{"formula": "rearranged form of bare monoclinic HfO2(001), then modified (added HCl: 0.9 per nm²)", "case": "recoil ejection of HfCl from the surface, kick along the outward normal to the group HfCl as a whole with ligands that it shared with its neighbours, which has 5 Hf-O and 1 Cl-Hf bonds to the surface and whose Hf lies 1.97 Å below the highest atom, 1.06 nm² cell at 0 K, one trajectory after a recoil of 18.75 eV, the departing fragment being the kicked atoms with any ligands that hung on them, less any that have broken away", "xc": "r2SCAN molecular dynamics", "magnetic moment within the departing fragment's atomic spheres at 112.3 fs [μB]": 0.00, "magnetic moment within the departing fragment's atomic spheres at 137.8 fs [μB]": 0.00, "magnetic moment within the departing fragment's atomic spheres at 166.3 fs [μB]": 0.00, "magnetic moment within the departing fragment's atomic spheres at 200.8 fs [μB]": 0.00, "magnetic moment within the departing fragment's atomic spheres at 239.8 fs [μB]": 0.00}